Calculated properties

gas-phase negative ion formation via e⁻ + SnF(OH)₃ → Sn(OH)₃ + F⁻ by B2GP-PLYP-D3(BJ)//ωB97X-D3(BJ) (remark: not checked against measurements) -> minimum energy thermochemically required for the reaction at 0 K 1.41 eV